Calculated properties

At the GFN1-xTB (tight binding) level, Ge$_{7}$C (C2/m, no. 12) (+2.25% biaxial strain in the (001) plane) shows a density of states within about 0.4 eV of the Fermi level of 0.119 states/eV per atom, an energy relative to the unstrained cell of 9.429 meV/atom and a mean in-plane stress, positive in tension of 3.006 GPa.